{"compound": "ordered Ga0.875Al0.125As", "space_group": "F-43m", "system": "Rh atom occupying a Ga lattice site (RhGa), alloy with ordered site occupancy, 4a crystallographic site with 4 adjacent arsenic atoms, 2.46 Å away on average", "method": "DFT (r2SCAN)", "remark": "the spin is unsure", "local moment on the Rh atom (charge -1, in its PAW sphere) [μB]": 0.47, "local moment on the Rh atom (charge -2, in its PAW sphere) [μB]": 0.97}